Simulation summary

The band of the symmetric P-H stretch of PH2 bonded to Si (one mode per cell) at the reacting site after the step PH3(g) → PH2* + H* (at two neighbouring top atoms (bare Si and bare Si)) on otherwise H-covered Si(111) (1.2 nm² cell) was studied in rev-vdW-DF2 (remark: the product may have lower forms), where its harm. freq. equals 2273 cm^-1.
Within r2SCAN+rVV10, the band of the Si-O stretch of OH bonded to Si (mixed with the motion of the slab's own bonds; bend of OH bonded to Si; one mode per cell) at the reacting site after the step O-H* + SiHCl3 → O-SiHCl2* + HCl on amorphous SiO2 with 4.1 OH per nm² (1.5 nm² cell) (remark: such values missed their lab check in r2SCAN+rVV10; one small patch, and a learned potential made the glass; the product may have lower forms; less sure, as it couples to atoms that were held) is found to have a harm. freq. of 954 cm^-1 and a harmonic frequency of the deuterated isotopologue (D replacing H) of 927 cm^-1.
Within PBEsol at r2SCAN's lattice, interstitial H (H_i) in alpha-Al2O3 (#167) (charge +1, C1 symmetry, local vibrational mode: the 3rd highest of 3, a bend or wag of H across its bond to O) is found to have a harm. freq. of 975 cm^-1.
Within r2SCAN+rVV10, the band of the Si-H stretch of SiH bonded to two Ge and Si (one mode per cell) at the reacting site after the step SiH4(g) → SiH3* + H* (at the two atoms of one dimer (bare Si and bare Si)) on clean Si0.25Ge0.75(001)-2×1 (2.5 nm² cell) (remark: the product may have lower forms) is found to have a harm. freq. of 2152 cm^-1, an anharmonicity-corrected wavenumber (Morse model) of 2071 cm^-1 and a harmonic frequency of the deuterated isotopologue (D replacing H) of 1548 cm^-1.
The band of the N-H stretch of weakly hydrogen-bonded NH bonded to two Si (one mode per cell) at the reacting site before the step N-H* + Hf(NMe2)4 → N-Hf(NMe2)3* + HNMe2 on β-Si3N4(0001) with 6.0 NH2 and 6.0 NH per nm² (1.5 nm² cell) was studied in DFT-PBEsol (remark: such values missed their lab check in r2SCAN+rVV10), where its harm. freq. equals 3162 cm^-1.
Within rev-vdW-DF2, the band of the C-C stretch of CH bonded to two C (mixed with the bend of CH bonded to two C; the highest in wavenumber of 3 such; 2 modes per cell) at the reacting site after the step OH* + aniline → NHPh* + H2O on hydroxylated m-HfO2(-111) with 2.3 terminal and 2.3 bridging OH groups per nm² (simulation cell of 1.3 nm²) (remark: such values missed their lab check in r2SCAN+rVV10; the product may have lower forms) is found to have a harmonic freq. (intensity-weighted avg.) of 1580 cm^-1.